Simulation summary

Compound & Symmetry & Theory & Total magnetic moment per atom [Bohr magnetons per atom] \\
\hline
Mg3AlSbO7 & No. 107 & r2SCAN meta-GGA & 0.0 \\
CaLaNi2 & Amm2 & r2SCAN meta-GGA & 0.0 \\